Simulation summary

We ran DFT-r2SCAN on Ca2Cu3P4 (Ibam) and found that its mean Bader charge (Ca) is 1.43 e, its mean Bader charge (Cu) is 0.15 e and its mean Bader charge (P) is -0.83 e.
We ran DFT-r2SCAN on Ca3Ce2TiP6 (C2/m) and found that its mean Bader charge (Ca) is 1.44 e, its mean Bader charge (Ce) is 1.70 e, its mean Bader charge (Ti) is 1.68 e and its mean Bader charge (P) is -1.56 e.
We ran DFT-r2SCAN on SrMgPd2Ga2 (P-3m1) and found that its mean Bader charge (Sr) is 1.41 e, its mean Bader charge (Mg) is 1.59 e, its mean Bader charge (Pd) is -1.29 e and its mean Bader charge (Ga) is -0.21 e.
We ran DFT-r2SCAN on Y6Rh2Ag (Immm) and found that its mean Bader charge (Y) is 1.15 e, its mean Bader charge (Rh) is -2.33 e and its mean Bader charge (Ag) is -2.24 e.
We ran DFT-r2SCAN on Pd2InSn2 (Pmmn) and found that its mean Bader charge (Pd) is -0.69 e, its mean Bader charge (In) is 0.56 e and its mean Bader charge (Sn) is 0.41 e.
When Fr2ThSe3 (C2/m) is calculated with r2SCAN+rVV10, the mean Bader charge (Fr) is 0.78 e, the mean Bader charge (Th) is 2.25 e and the mean Bader charge (Se) is -1.27 e.
We ran DFT-r2SCAN on MgGeO3 (Pbca) and found that its mean Bader charge (Mg) is 1.77 e, its mean Bader charge (Ge) is 2.47 e and its mean Bader charge (O) is -1.41 e.
When Al2RhBr8 (C2/m) is calculated with r2SCAN+rVV10, the mean Bader charge (Al) is 2.35 e, the mean Bader charge (Rh) is 0.63 e and the mean Bader charge (Br) is -0.67 e.
We ran DFT-r2SCAN on MnPt2Zn (P4/mmm) and found that its mean Bader charge (Mn) is 1.02 e, its mean Bader charge (Pt) is -0.81 e and its mean Bader charge (Zn) is 0.61 e.
When CuTaO3 (Pnma) is calculated with DFT-r2SCAN, the mean Bader charge (Cu) is 0.80 e, the mean Bader charge (Ta) is 3.01 e and the mean Bader charge (O) is -1.27 e.
When Sc6CuSb2 (P-62m) is calculated with DFT-r2SCAN, the mean Bader charge (Sc) is 1.26 e, the mean Bader charge (Cu) is -3.00 e and the mean Bader charge (Sb) is -2.28 e.
When tremolite Ca2Mg5Si8O22(OH)2 is calculated with DFT-r2SCAN, the mean Bader charge (Ca) is 1.64 e, the mean Bader charge (Mg) is 1.77 e, the mean Bader charge (H) is 0.57 e, the mean Bader charge (Si) is 3.33 e and the mean Bader charge (O) is -1.66 e.
We ran DFT-r2SCAN on Ba2Zn4In3Ge (P-4m2) and found that its mean Bader charge (Ba) is 1.23 e, its mean Bader charge (Zn) is -0.23 e, its mean Bader charge (In) is -0.30 e and its mean Bader charge (Ge) is -0.64 e.
When Cs4GeSiS6 (Cm) is calculated with r2SCAN+rVV10, the mean Bader charge (Cs) is 0.82 e, the mean Bader charge (Ge) is 1.41 e, the mean Bader charge (Si) is 2.66 e and the mean Bader charge (S) is -1.23 e.
When lanthanum monogermanide (LaGe) (Cmcm) is calculated with DFT-r2SCAN, the mean Bader charge (La) is 1.24 e and the mean Bader charge (Ge) is -1.24 e.
We ran r2SCAN+rVV10 on CrSnSe4 (C2/m) and found that its mean Bader charge (Cr) is 1.24 e, its mean Bader charge (Sn) is 1.32 e and its mean Bader charge (Se) is -0.64 e.
We ran DFT-r2SCAN on Ni3ZnSi2 (P1) and found that its mean Bader charge (Ni) is -0.36 e, its mean Bader charge (Zn) is 0.33 e and its mean Bader charge (Si) is 0.37 e.
When Au7Sb3 (Immm) is calculated with DFT-r2SCAN, the mean Bader charge (Au) is -0.29 e and the mean Bader charge (Sb) is 0.68 e.
When LaYGeS (R3m) is calculated with r2SCAN+rVV10, the mean Bader charge (La) is 1.59 e, the mean Bader charge (Y) is 1.78 e, the mean Bader charge (Ge) is -1.88 e and the mean Bader charge (S) is -1.48 e.
When Ho3ScO6 (R-3) is calculated with DFT-r2SCAN, the mean Bader charge (Ho) is 2.17 e, the mean Bader charge (Sc) is 2.09 e and the mean Bader charge (O) is -1.43 e.
When NH4AgBr3 (P-4m2) is calculated with DFT-r2SCAN, the mean Bader charge (Ag) is 0.66 e, the mean Bader charge (N) is -1.13 e, the mean Bader charge (H) is 0.49 e and the mean Bader charge (Br) is -0.50 e.
When Ag2BeSiS4 (I-4) is calculated with DFT-r2SCAN, the mean Bader charge (Ag) is 0.46 e, the mean Bader charge (Be) is 1.68 e, the mean Bader charge (Si) is 2.68 e and the mean Bader charge (S) is -1.32 e.
We ran DFT-r2SCAN on MTT-type zeolite silica (Pmmn) and found that its mean Bader charge (Si) is 3.38 e and its mean Bader charge (O) is -1.69 e.
We ran DFT-r2SCAN on RbCr5S8 (C2/m) and found that its mean Bader charge (Rb) is 0.85 e, its mean Bader charge (Cr) is 1.40 e and its mean Bader charge (S) is -0.98 e.